Calculated properties

amorphous SiO₂ with 4.1 OH/nm², reaction O-H* + SiH2(NEt2)2 → O-SiH2(NEt2)* + HNEt2 (SiH2(NEt2)2 = bis(diethylamino)silane) at a full inhibitor layer of (dimethylamino)trimethylsilane (bound by SiMe3(NMe2) + H* → SiC3H9* + C2H7N; 2.8 per nm²), less one molecule per cell,, 1.45 nm² of surface per supercell by ωB97M-V//r²SCAN+rVV10 (remark: not checked against measurements; one patch of a glass that a learned potential made; the slab has a lower form) -> transition-state energy (relative to the separated reactants) -0.25 eV, activation barrier (from the adsorbed state) 0.57 eV, shift of the transition-state energy by the inhibitor (inhibited less uninhibited surface, each at its best site) 0.67 eV, reaction energy (from the separated reactants to the adsorbed products) -1.20 eV, reaction energy (from the separated reactants to the separated products) -0.71 eV
clean W(110), reaction HfCl4 → HfCl3* + Cl* at a full inhibitor layer of 1,2,4-triazole (bound by triazole → C2H3N3*; 2.7 per nm²), less one molecule per cell,, 1.48 nm² of surface per supercell by optB88-vdW//r²SCAN+rVV10 (remark: not checked against measurements; an unconfirmed saddle) -> transition-state energy (relative to the separated reactants) -2.87 eV, activation barrier (from the adsorbed state) 0.16 eV, shift of the transition-state energy by the inhibitor (inhibited less uninhibited surface, each at its best site) -0.43 eV
bare Ru(0001), reaction Ru(dmbd)(CO)3 → C9H9O3Ru* + H* (by C-H scission; Ru(dmbd)(CO)3 = tricarbonyl(2,3-dimethylbutadiene)ruthenium) at a full inhibitor layer of butanethiol (bound by BuSH → C4H9S* + ½ H2; 5.7 per nm²), 1.57 nm² cell by optB88-vdW//r²SCAN+rVV10 (remark: not checked against measurements; a structure isn't fully relaxed; from a constrained structure, not a true saddle) -> transition-state energy (relative to the separated reactants) 6.32 eV, activation barrier (from the adsorbed state) 6.95 eV, shift of the transition-state energy by the inhibitor (inhibited less uninhibited surface, each at its best site) 9.19 eV
bare TiN(100) slab, reaction MoO2Cl2 → MoO2Cl* + Cl* at a full inhibitor layer of diethyl sulfide (bound by Et2S → C2H5S* + C2H5*; 2.2 per nm²), 1.78 nm² of surface per supercell by optB88-vdW//r²SCAN+rVV10 (remark: not checked against measurements; its electronic state is in doubt) -> transition-state energy (relative to the separated reactants) -1.77 eV, activation barrier (from the adsorbed state) 1.00 eV, shift of the transition-state energy by the inhibitor (inhibited less uninhibited surface, each at its best site) 1.71 eV
amorphous Si3N4 with 4.3 NH2 and 4.3 NH per nm², reaction [CH3O3S]* + Ru(EtCp)2 → EtCp* + [CH3O3S]Ru(EtCp) (Ru(EtCp)2 = bis(ethylcyclopentadienyl)ruthenium) at a full inhibitor layer of methanesulfonic acid (bound by MeSO3H + NH2* → CH3SO3* + NH3; 3.4 per nm²), 1.16 nm² cell by HSE06-D3(BJ)//r²SCAN+rVV10 (remark: not checked against measurements; from a constrained structure, not a true saddle; its edge-sharing tetrahedra may be unusually reactive; one patch of a glass that a learned potential made; the slab has a lower form) -> transition-state energy (relative to the separated reactants) 5.28 eV, activation barrier (from the adsorbed state) 6.12 eV
amorphous HfO₂ with 6.7 OH/nm², reaction Hf(NMe2)4 → HfC8H24N4(H)* (in which the surface's O-H bond parts, with what it took from the surface in brackets; Hf(NMe2)4 = tetrakis(dimethylamido)hafnium) at a full inhibitor layer of hexamethyldisilazane (bound by SiMe3(NHSiMe3) + H* → SiC3H9* + SiC3H11N; 2.5 per nm²), 1.19 nm² of surface per supercell by HSE06-D3(BJ)//r²SCAN+rVV10 (remark: not checked against measurements; one patch of a glass that a learned potential made) -> transition-state energy (relative to the separated reactants) -0.50 eV, activation barrier (from the adsorbed state) 0.43 eV, shift of the transition-state energy by the inhibitor (inhibited less uninhibited surface, each at its best site) 1.98 eV
amorphous Al₂O₃ with 7.2 OH/nm², reaction Hf(MeCp)2Me2 → Hf(MeCp)2Me* + Me* (Hf(MeCp)2Me2 = dimethylbis(methylcyclopentadienyl)hafnium), 2.22 nm² of surface per supercell by r²SCAN+rVV10 (remark: this method missed its lab check on barriers; a lower path may exist; one patch of a glass that a learned potential made; the slab has a lower form) -> transition-state energy (relative to the separated reactants) -0.04 eV